Simulation summary

crystal; case; method; remark; ECN(O); average length of bonds to O [Å]
polar orthorhombic (Pca21) Hf0.5Zr0.5O2 with Eu on 12.5% of the cation sites and compensating vacancies on 3.12% of the O sites; stress-free, one quasi-random Hf14Zr14Eu4O62 cell; r2SCAN+rVV10; -; 3.3; 2.147
Mg-Ta co-doped Pbcn HfO2 (3.12 cat.% Mg, 6.25 cat.% Ta); stress-free, Hf29Ta2MgO64 SQS supercell, one configuration; r2SCAN+rVV10; -; 2.9; 2.072
HfO2 + 6.25 at.% Al + 6.25 at.% Nb (cation basis), orthorhombic Pbca, antipolar; on a (001) polar-phase template at +2% epitaxial strain, in its own energetically favored orientation, one Hf28Al2Nb2O64 quasirandom configuration; r2SCAN+rVV10; -; 3.3; 2.123
Ca/W co-doped tetragonal ZrO2 (P42/nmc) with 3.12% Ca and 3.12% W on the cation sites; stress-free, Zr30CaWO64 SQS supercell, one configuration; r2SCAN+rVV10; -; 3.2; 2.136
antipolar orthorhombic Pbca Hf0.5Zr0.5O2 with a praseodymium cation fraction of 6.25% and a compensating oxygen-vacancy concentration of 1.56% of O sites; stress-free, Hf15Zr15Pr2O63 SQS supercell, one configuration; r2SCAN+rVV10; -; 3.4; 2.144
t-Hf0.5Zr0.5O2 (space group P42/nmc) with 3.12% Sr on cation sites, 1.56% compensating V_O and 1.56% uncompensated V_O, each per O site; stress-free, Zr16Hf15SrO62 SQS supercell, one configuration; r2SCAN+rVV10; the tetragonal cell is distorted, and is tetragonal only on average; 3.4; 2.146